PaZrTc₂ (space group Fm-3m, No. 225) / DFT (r2SCAN) / width of the photon-energy interval showing hyperbolic behaviour 0.00 eV / chroma C* 1 / L* 82.1 / color coordinate a* -1 / CIELAB yellow-blue coordinate b* -1 / lowest plasma energy Ep over electric-field directions 5.51 eV
UNiGe (space group Pnma) / DFT (r2SCAN) / width of the photon-energy interval showing hyperbolic behaviour 0.00 eV / chroma C* 2 / L* 77 / color coordinate a* -1 / CIELAB yellow-blue coordinate b* 2 / lowest plasma energy Ep over electric-field directions 0.51 eV
InZr3N2 (space group P63/mmc) / DFT (r2SCAN) / width of the photon-energy interval showing hyperbolic behaviour 0.00 eV / chroma C* 4 / L* 81.5 / color coordinate a* 3 / CIELAB yellow-blue coordinate b* 3 / lowest plasma energy Ep over electric-field directions 2.64 eV
Sc5SbTe5 (space group C2/m) / r2SCAN+rVV10 / width of the photon-energy interval showing hyperbolic behaviour 0.00 eV / chroma C* 4 / L* 65.6 / color coordinate a* -3 / CIELAB yellow-blue coordinate b* -3 / lowest plasma energy Ep over electric-field directions 2.75 eV
Cu₄Al (space group P2₁3, No. 198) / DFT (r2SCAN) / width of the photon-energy interval showing hyperbolic behaviour 0.00 eV / chroma C* 4 / L* 84.5 / color coordinate a* 3 / CIELAB yellow-blue coordinate b* 2 / lowest plasma energy Ep over electric-field directions 3.96 eV
Hf₄CoGa (space group P4/nbm, No. 125) / DFT (r2SCAN) / width of the photon-energy interval showing hyperbolic behaviour 0.00 eV / chroma C* 2 / L* 77.6 / color coordinate a* 2 / CIELAB yellow-blue coordinate b* 1 / lowest plasma energy Ep over electric-field directions 2.70 eV
MnFeAl (space group P4/nmm, No. 129) / r2SCAN+rVV10 / width of the photon-energy interval showing hyperbolic behaviour 0.00 eV / chroma C* 5 / L* 79 / color coordinate a* 1 / CIELAB yellow-blue coordinate b* 5 / lowest plasma energy Ep over electric-field directions 2.52 eV
Pd3Zn5 (space group P4/mmm) / DFT (r2SCAN) / width of the photon-energy interval showing hyperbolic behaviour 0.00 eV / chroma C* 7 / L* 86 / color coordinate a* 1 / CIELAB yellow-blue coordinate b* 7 / lowest plasma energy Ep over electric-field directions 6.12 eV
Y₃Cu₄Si₄ (space group Immm, No. 71) / DFT (r2SCAN) / width of the photon-energy interval showing hyperbolic behaviour 0.00 eV / chroma C* 2 / L* 74 / color coordinate a* 2 / CIELAB yellow-blue coordinate b* -1 / lowest plasma energy Ep over electric-field directions 2.43 eV
ScAgSn₂ (space group P4/mmm, No. 123) / DFT (r2SCAN) / width of the photon-energy interval showing hyperbolic behaviour 0.00 eV / chroma C* 6 / L* 84 / color coordinate a* -2 / CIELAB yellow-blue coordinate b* 6 / lowest plasma energy Ep over electric-field directions 5.40 eV
YPtGe (space group Pnma, No. 62) / DFT (r2SCAN) / width of the photon-energy interval showing hyperbolic behaviour 0.00 eV / chroma C* 5 / L* 71 / color coordinate a* -1 / CIELAB yellow-blue coordinate b* 5 / lowest plasma energy Ep over electric-field directions 3.62 eV
Pt₂SnBi₃ (space group R-3, No. 148) / r2SCAN+rVV10 / width of the photon-energy interval showing hyperbolic behaviour 0.00 eV / chroma C* 1 / L* 84.4 / color coordinate a* 0.00 / CIELAB yellow-blue coordinate b* 1 / lowest plasma energy Ep over electric-field directions 2.80 eV
TaFeP (space group Pnma) / DFT (r2SCAN) / width of the photon-energy interval showing hyperbolic behaviour 0.00 eV / chroma C* 3 / L* 78.8 / color coordinate a* 2 / CIELAB yellow-blue coordinate b* 2 / lowest plasma energy Ep over electric-field directions 1.63 eV
SrCu₉Ge₄ (space group I4/mcm, No. 140) / DFT (r2SCAN) / width of the photon-energy interval showing hyperbolic behaviour 0.00 eV / chroma C* 9 / L* 84 / color coordinate a* -3 / CIELAB yellow-blue coordinate b* 8 / lowest plasma energy Ep over electric-field directions 3.20 eV
NbW₄ (space group R-3m, No. 166) / DFT (r2SCAN) / width of the photon-energy interval showing hyperbolic behaviour 0.00 eV / chroma C* 3 / L* 79 / color coordinate a* 1 / CIELAB yellow-blue coordinate b* 3 / lowest plasma energy Ep over electric-field directions 6.93 eV
Sc₅S₇ (space group C2/m, No. 12) / DFT (r2SCAN) / width of the photon-energy interval showing hyperbolic behaviour 0.41 eV / chroma C* 11 / L* 56 / color coordinate a* 0.00 / CIELAB yellow-blue coordinate b* -11 / lowest plasma energy Ep over electric-field directions 0.87 eV